isolated neutral Xe–Ta diatomic system, lowest potential curve found, separated-atom asymptote set to zero by scalar-relativistic CCSD(T) (remark: not checked against measurements) → interaction energy at a separation of 0.6 Å 2289.9 eV, interaction energy at a separation of 0.7 Å 1313.8 eV, interaction energy at a separation of 0.8 Å 781.8 eV, interaction energy at a separation of 0.9 Å 488.2 eV, interaction energy at a separation of 1 Å 316.4 eV, interaction energy at a separation of 1.1 Å 209.3 eV
gaseous LaHCl2⁺, doublet, cation of: dichlorohydridolanthanum by ωB97X-D3(BJ) → vibrational zero-point energy 0.096 eV
benzotriazole adsorbed on bare anatase TiO2(101), coverage 0.86 per nm², intact by HSE06-D3//r2SCAN+rVV10 → Ead (negative values indicate attraction to the surface) -1.45 eV
cubic purple plague (Fm-3m, no. 225), interstitial Al by DFT (PBEsol) (remark: the same calculation in r2SCAN missed its lab check on diffusion in compounds) → activation barrier for hopping 1.07 eV, Ea of diffusion including the defect formation energy, stoichiometric compound at 300 °C 2.38 eV
cubic ruthenium aluminide (Pm-3m, no. 221), substitutional Pt on the Ru sublattice at an anti-phase boundary on (110), 1/2[1-11] translation, with the structure then moved off ideal parallel to the fault plane by r2SCAN meta-GGA (remark: not checked against measurements) → E_seg at the site nearest the fault plane, negative for binding 0.603 eV, segregation energy at the lowest-energy site near the fault (negative = bound) -0.032 eV
Ga2O3 with an amorphous structure, H atom (neighbours Ga at 1.57 Å (which has 3 O), Ga at 2.17 Å (4 O); nearest O at 2.40 and 2.50 Å) at interstitial H (charge -1; as H on metal; nearest metals Ga at 1.6 Å, Ga at 2.2 Å, Ga at 2.5 Å, Ga at 2.6 Å and Ga at 3.2 Å) by HSE06 on r2SCAN geometries (remark: such values missed their lab check, which had only other elements; a learned potential made the glass; usually not the lowest form at this charge; includes a lasting rearrangement of the glass) → electric quadrupole coupling constant C_Q of the ²H nucleus 0.074 MHz, η (EFG) 0.22
an isolated pair of neutral Y and Ru atoms, lowest electronic state found, spin-unrestricted by scalar-relativistic r2SCAN → spin-squared expectation value ⟨S²⟩ at 0.7 Å 0.76, spin-squared expectation value ⟨S²⟩ at 0.8 Å 0.76, spin-squared expectation value ⟨S²⟩ at 0.9 Å 0.76, spin-squared expectation value ⟨S²⟩ at 1 Å 0.75, spin-squared expectation value ⟨S²⟩ at 1.1 Å 0.75, spin-squared expectation value ⟨S²⟩ at 1.2 Å 0.75
the gas-phase reaction InMe2(CF3) → InMe2 + CF3 by a collision-limit estimate on ωB97M-V//PBE0-D3(BJ) (remark: not checked against measurements) → upper-bound log10 k(p→∞) at 200 °C, with k in s⁻¹ -13.1, upper-bound log10 k(p→∞) at 300 °C, with k in s⁻¹ -7.7, upper-bound log10 k(p→∞) at 400 °C, with k in s⁻¹ -3.9
CH2CHCH2 overlayer on the Si-terminated (011) face of IrSi (b < a < c axis setting), slab cell with a surface area of 1.57 nm² by rev-vdW-DF2 (remark: lies above a mixture of thinner and denser layers in rev-vdW-DF2) → eΦ at an adsorbate coverage of 4.4 per nm² 4.07 eV, average Bader charge per adsorbate at a coverage of 4.4 nm⁻² -0.83 e
amorphous In-Ga-Zn-O (In:Ga:Zn = 2:3:1), Zn atom (bonded to 4 O; 3.66 Å from the defect) at interstitial H (charge +1; as a hydroxyl; nearest metals Ga at 2.4 Å, Ga at 2.7 Å, In at 2.7 Å, Zn at 2.8 Å and Ga at 2.9 Å) by r2SCAN meta-GGA (remark: such values missed their lab check; a learned potential made the glass) → QCC C_Q for Zn-67 15.2 MHz, η (EFG) 0.39
gallium nitride, Ge substitutional on N, spin state with total moment 1 μB for defect charge 0 and 0 μB for defect charge -1 by r2SCAN meta-GGA (remark: this method missed its lab check) → (0/−) level relative to the valence band maximum 1.37 eV, (0/−) level's depth below the conduction band minimum 1.00 eV
a-SiO2 (4.1 OH/nm²), H2 adsorbed on a full inhibitor layer of bis(dimethylamino)dimethylsilane (bound by SiMe2(NMe2)2 + H* → SiC4H12N* + C2H7N; 2.1 per nm²), in-plane cell area 1.45 nm² by optB88-vdW//r2SCAN+rVV10 (remark: r2SCAN+rVV10 missed its lab check on layers' densities and losses; one patch of a glass that a learned potential made; the slab has a lower form) → energy change on adsorption of the intact molecule (negative if bound) -0.11 eV
HfCl4 on Mo(110) bearing a (2×1) half layer of O at threefold sites, associative (non-dissociative) adsorption at 0.89 nm⁻² by rev-vdW-DF2 (remark: at best metastable, as a reacted form is lower in r2SCAN+rVV10) → d_min(Hf_ads-O_surf) 2.17 Å
isolated neutral V–Fe diatomic system, lowest state identified, spin-unrestricted SCF by scalar-relativistic r2SCAN (remark: spin-contaminated, so the true ground state's may differ) → net number of unpaired spins at a separation of 1.5 Å 1, net number of unpaired spins at a separation of 1.6 Å 1
gas-phase dissociation SiH(OEt)2⁻ → SiH(OEt)⁻ + OEt by ωB97M-V//ωB97X-D3(BJ) (remark: not checked against measurements; a structure keeps a stray imaginary mode) → dissociation energy (T = 0 K) 4.26 eV
Si(100)-(2×1), with one NH2 and one H on each dimer, and every NH2 on the same side of the row, Si atom (bonded to 2 H and 2 Cl, and to N of the surface) of intact adsorbed SiH2Cl2, coverage 0.85 per nm² by r2SCAN on r2SCAN+rVV10 geometries (remark: at best metastable, as a reacted form is lower) → Bader charge on Si in the ground state 2.76 e, Bader atomic charge q(Si) in the core-hole final state, hole charge counted 1.97 e, adsorbate's uptake of Bader electrons in response to core ionisation (overstates the charge transfer) 0.32